The (112) surface of CuInSiS4 in I-4 (ending in 2 S over S, from the bulk band edges) was studied in DFT-r2SCAN, where its ionization potential equals 6.39 eV.